Computed values

LaPtGe2 (Cmcm) by SevenNet-0 (machine-learned potential) -> isotropic shear modulus μ (Hill approximation) 16.80 GPa, E_Hill 47.52 GPa, ν_VRH 0.414, speed of sound (longitudinal, polycrystalline) 3.529 km/s, polycrystalline shear wave velocity 1.349 km/s, θ_D from elastic constants 163.7 K
wurtzite GaAs (P63mc), +3% biaxial strain in the (11-20) plane by HSE06 -> theoretical VBM–CBM gap 0.7 eV; vs measured: unstrained GaAs (F-43m): band gap 1.42 eV (300 K)
FeCoGa (P3m1), lattice fixed to that of FeCoAl by LDA -> density of states N(E) averaged over approximately E_F ± 0.2 eV 0.574 states/eV per atom, spin polarisation near the Fermi level -9.74 %, largest on-site spin moment 2.508 μB
LiBaSrO6At (F-43m) by PBEsol -> electron effective mass 0.46 m₀
NbMo (Pm-3m), -3% uniaxial strain parallel to [110] by r2SCAN -> density of states N(E) averaged over approximately E_F ± 0.2 eV 0.561 states/eV per atom, mean magnitude of the group velocity on the Fermi surface 8.526 10⁵ m/s, energy relative to the unstrained structure 10.03 meV atom⁻¹, σ (uniaxial, tension positive) -6.029 GPa
TaMo2Ni (R-3m) by r2SCAN -> density of states N(E) averaged over approximately E_F ± 0.2 eV 0.897 states/eV per atom, mean magnitude of the group velocity on the Fermi surface 3.941 10⁵ m/s
AgSc2CSn (P4/mmm) by BEEF-vdW -> theoretical VBM–CBM gap 0.0 eV
HfPd4Sn3 (R-3m) by r2SCAN -> density of states N(E) averaged over approximately E_F ± 0.2 eV 0.407 states/eV per atom
GaAl4PAs4 (R3m), +1.12% shear, axes [1-100] and [11-20] by PBEsol -> theoretical minimum direct energy gap 1.296 eV
ZnPbSn2O6 (R3) by MACE-MPA-0 (machine-learned potential) -> volume per atom 13 Å³ per atom
Ti2CoIrGe2 (Pmc21) by r2SCAN+rVV10 -> density of states N(E) averaged over approximately E_F ± 0.4 eV 0.693 states/eV per atom
C4H11NO2 (P21/c) by rVV10 -> electron effective mass 1.15 m₀
BaAgNiAl5 (C2/m), -0.75% uniaxial strain parallel to [010] by PET-MAD-S 1.6 (machine-learned potential) -> energy relative to the unstrained structure 0.415 meV atom⁻¹, σ (uniaxial, tension positive) -0.921 GPa
Mo2As3 (C2/m), under biaxial strain of +1.6% in the (001) plane by r2SCAN+SOC -> density of states N(E) averaged over approximately E_F ± 0.2 eV 0.392 states/eV per atom
Co3Cu3Sn2 (Pmmm) by PBEsol -> magnetization M 0.1 μ_B/atom
Cu3Tl2SeS (R3m) by PBEsol -> C33 65.46 GPa, C44 19.84 GPa, ν_VRH 0.292, speed of sound (longitudinal, polycrystalline) 2.700 km/s, polycrystalline shear wave velocity 1.465 km/s, θ_D from elastic constants 180.3 K
La2NBr2 (P-3m1) by r2SCAN+D3(BJ) -> volume per atom 26 Å³ per atom
Nb4W2CoPt (R-3m) by r2SCAN -> density of states N(E) averaged over approximately E_F ± 0.2 eV 0.823 states/eV per atom, spin polarisation near the Fermi level -6.27 %, largest on-site spin moment 1.722 μB
AgAuGa2Se4 (Fmm2) by r2SCAN -> volume per atom 25 Å³ per atom
Co3Ni3GeSi5 (Pmm2), under biaxial strain of -1.5% in the (001) plane by PBEsol -> volume per atom 11 Å³ per atom
KMgBiI6 (P312), at 3 GPa by HSE06 -> theoretical VBM–CBM gap 3.4 eV
LaIrPtSi2 (P4/nmm) by vdW-DF2 -> volume per atom 20 Å³ per atom
IrCo3Ni (Imm2) by HSE06 -> magnetization M 0.0 μ_B/atom
In3GaAs2Sb2 (Pmm2) by N12 -> θ_D from elastic constants 231.0 K